Ca4Po3Te (space group Pm-3m) | HSE06 | average volume per atom: 34 Å^3/atom
SnHgSe2 (space group R3m, rhombohedral) | SevenNet-0+D3(BJ) (machine-learned potential) | average volume per atom: 29 Å^3/atom
HfWO4 (space group P4/nmm, tetragonal) | PBEsol | average volume per atom: 10 Å^3/atom
HfCrAl4 (space group Pmma, orthorhombic) | r2SCAN | average volume per atom: 17 Å^3/atom
Mn2FeCo (space group Cm, monoclinic) | PBEsol | average volume per atom: 10 Å^3/atom
Nb2CN (space group Imm2, orthorhombic) | SOGGA | average volume per atom: 11 Å^3/atom
Ta3V3Si2 (space group R32, rhombohedral) | MS1 | average volume per atom: 15 Å^3/atom
LaYSb (space group P4/nmm, tetragonal) | r2SCAN | average volume per atom: 31 Å^3/atom
La4AgZn2Al (space group C2/m, monoclinic) | PET-OMAD-S (machine-learned potential) (remark: doubtful: it relaxed to a cell whose proportions differ from the given one's by over 8%) | average volume per atom: 25 Å^3/atom
LaWB4 (space group Cmmm) | PBEsol | average volume per atom: 11 Å^3/atom
Ca2Ir2In (space group P4/mbm) | PET-OMAD-S (machine-learned potential) | average volume per atom: 21 Å^3/atom
ZrCo3Ni3Si6 (space group Cmm2, orthorhombic) | MACE-MPA-0 (machine-learned potential) | average volume per atom: 12 Å^3/atom